At the transition-state theory on r2SCAN+rVV10 level, the reaction C5H14NSi* + NH3 → SiMe3(NMe2) + NH2* at a full inhibitor layer of (dimethylamino)trimethylsilane (bound by SiMe3(NMe2) → SiC5H14N* + ½ H2; 2.0 per nm²) on clean (110) facet of W (1.48 nm² cell, gas at 10 Pa) (remark: this method missed its lab check on layers' densities and losses) shows a log10(k_−1/s⁻¹) for the reverse step at 250 °C of -2.1, an Arrhenius-form activation energy for release of the gaseous product from the surface at 250 °C of 0.84 eV, a log₁₀ of the Arrhenius prefactor for desorption of the gaseous reaction product, in s⁻¹, at 250 °C of 18.8, a lg(k_des/s⁻¹) for gaseous product desorption, T = 250 °C of 10.7 and a log10 of the fraction of impinging molecules that react at 250 °C of -10.8.